Computed values

C (Fd-3m, No. 227), in uniaxial strain normal to (111), lateral lattice held by r2SCAN => interatomic distance for the most elongated C–C neighbor pair under 0% tensile strain 1.541 Å, interatomic distance for the most elongated C–C neighbor pair under 1.2% tensile strain 1.559 Å, interatomic distance for the most elongated C–C neighbor pair under 3% tensile strain 1.588 Å, interatomic distance for the most elongated C–C neighbor pair under 6% tensile strain 1.641 Å, interatomic distance for the most elongated C–C neighbor pair under 9% tensile strain 1.702 Å, interatomic distance for the most elongated C–C neighbor pair under 12% tensile strain 1.774 Å